Simulation summary

Calculations on ordered Si₀.₂₅Ge₀.₇₅O₂ in Immm with DFT-PBE yield a maximum first-shell bond length around oxygen of 1.955 angstrom.
With DFT-PBEsol, we obtain for HfMoO5 in Pmn21 a maximum first-shell bond length around oxygen of 2.037 angstrom.
With DFT-PBEsol, we obtain for NbO₅Ta in Pm (uniaxial strain ∥ [001]: +2%) a maximum first-shell bond length around oxygen of 2.168 angstrom and a mean lateral strain ε_lat of -0.885 %.
With DFT-r2SCAN, we obtain for Cl₂OSr₂ in Cmmm (at 6 gigapascals) a maximum first-shell bond length around oxygen of 2.358 angstrom and a change in cell volume of -10.47 %.
Calculations on HfO₆RuSr₂ in C2/m (-1% isotropic strain within the (100) plane) with DFT-PBEsol yield a maximum first-shell bond length around oxygen of 2.055 angstrom and an out-of-plane strain normal to (100) of 0.517 %.
Calculations on lithium iridate in C2/m (uniaxial strain ∥ [001]: +2%) with DFT-PBEsol yield a maximum first-shell bond length around oxygen of 2.400 angstrom and a mean lateral strain ε_lat of -0.599 %.
With DFT (LDA), we obtain for CrOPdSe in Pm (uniaxial strain ∥ [100]: +3%) a maximum first-shell bond length around oxygen of 2.026 angstrom and a mean lateral strain ε_lat of -0.658 %.
With DFT-PBE, we obtain for NbO₁₀TaV₂ in Amm2 (+2% isotropic strain within the (001) plane) a maximum first-shell bond length around oxygen of 1.983 angstrom and an out-of-plane strain normal to (001) of -1.042 %.
With DFT-PBEsol, we obtain for titanium dioxide-II in Pbcn (-0.5% isotropic strain within the (001) plane) a maximum first-shell bond length around oxygen of 2.072 angstrom and an out-of-plane strain normal to (001) of 0.457 %.
Calculations on HfO₈TiW₂ in Pmmm (-1.6% isotropic strain within the (010) plane) with DFT-r2SCAN yield a maximum first-shell bond length around oxygen of 2.030 angstrom and an out-of-plane strain normal to (010) of 0.686 %.
With DFT-r2SCAN, we obtain for calcium carbonate in Pnma (+0.8% isotropic strain within the (001) plane) a maximum first-shell bond length around oxygen of 1.296 angstrom and an out-of-plane strain normal to (001) of -1.245 %.
With DFT-PBEsol, we obtain for HfO₄Sn in Cmmm (uniaxial strain ∥ [100]: -2.4%) a maximum first-shell bond length around oxygen of 2.091 angstrom and a mean lateral strain ε_lat of 0.416 %.
With PBE+D3(BJ), we obtain for AlOCl in Pmmn a maximum first-shell bond length around oxygen of 1.994 angstrom.
Calculations on Li₃Mn₃O₈Sb in C2/m (+2.4% isotropic strain within the (001) plane) with DFT-PBEsol yield a maximum first-shell bond length around oxygen of 2.446 angstrom and an out-of-plane strain normal to (001) of -1.176 %.
With DFT-r2SCAN, we obtain for Ba₃O₉SnTi₂ in Cmm2 (uniaxial strain ∥ [010]: +1.2%) a maximum first-shell bond length around oxygen of 2.086 angstrom and a mean lateral strain ε_lat of -0.323 %.
Calculations on alpha-titanium monoxide (-2% isotropic strain within the (001) plane) with DFT-PBE yield a maximum first-shell bond length around oxygen of 2.155 angstrom and an out-of-plane strain normal to (001) of 1.552 %.
With DFT-PBEsol, we obtain for chromium vanadate-III (+2.4% isotropic strain within the (010) plane) (remark: not the ground state) a maximum first-shell bond length around oxygen of 2.010 angstrom and an out-of-plane strain normal to (010) of -2.442 %.
Calculations on Hf2S3O in P21 (-2.4% biaxial strain in the (001) plane) with DFT-PBE yield a maximum first-shell bond length around oxygen of 2.110 angstrom and an out-of-plane strain normal to (001) of 1.956 %.
With DFT-PBE, we obtain for NbO₄W in Pmn2₁ a maximum first-shell bond length around oxygen of 2.088 angstrom.
Calculations on O₄SZn₂ in P2/c (-0.75% isotropic strain within the (001) plane) with PBE+D3(BJ) yield a maximum first-shell bond length around oxygen of 1.508 angstrom and an out-of-plane strain normal to (001) of 0.790 %.
With DFT-PBE, we obtain for NbO₄V in Pmmm (+1.5% isotropic strain within the (001) plane) a maximum first-shell bond length around oxygen of 2.064 angstrom and an out-of-plane strain normal to (001) of -0.717 %.
Calculations on ordered Mg₀.₅Zn₀.₅O in Ima2 (uniaxial strain ∥ [010]: +2.25%) with DFT-PBEsol yield a maximum first-shell bond length around oxygen of 1.996 angstrom and a mean lateral strain ε_lat of -0.816 %.
Calculations on silica in C2/c (-1.6% isotropic strain within the (010) plane) with DFT-PBE yield a maximum first-shell bond length around oxygen of 1.639 angstrom and an out-of-plane strain normal to (010) of -0.582 %.
Calculations on HfO₆Zr₂ in C2 (uniaxial strain ∥ [100]: -1.2%) with DFT-PBEsol yield a maximum first-shell bond length around oxygen of 1.958 angstrom and a mean lateral strain ε_lat of 0.461 %.
Calculations on Li4MoCrO8 in Amm2 with DFT-PBEsol yield a maximum first-shell bond length around oxygen of 2.016 angstrom.
With DFT-PBE, we obtain for lanthanum vanadite in Pnma a maximum first-shell bond length around oxygen of 2.018 angstrom.
With DFT-r2SCAN, we obtain for Cd₃O₈Sc₂Sn in Cm (uniaxial strain ∥ [001]: +1%) a maximum first-shell bond length around oxygen of 2.377 angstrom and a mean lateral strain ε_lat of -0.362 %.
Calculations on O₁₀SbTa₃ in Pmm2 (uniaxial strain ∥ [001]: -1.2%) with DFT-PBEsol yield a maximum first-shell bond length around oxygen of 2.194 angstrom and a mean lateral strain ε_lat of 0.337 %.
Calculations on WVO4 in Cmmm with DFT-PBE yield a maximum first-shell bond length around oxygen of 2.025 angstrom.
Calculations on O₅TiW in Amm2 with DFT-PBE yield a maximum first-shell bond length around oxygen of 2.024 angstrom.
With DFT-PBE, we obtain for AlLiO₈W₂ in P2 (-0.75% isotropic strain within the (100) plane) a maximum first-shell bond length around oxygen of 2.085 angstrom and an out-of-plane strain normal to (100) of 0.539 %.
With DFT-PBE, we obtain for GeIn₂O₇Si in Cm (+1.2% isotropic strain within the (010) plane) a maximum first-shell bond length around oxygen of 1.774 angstrom and an out-of-plane strain normal to (010) of -1.328 %.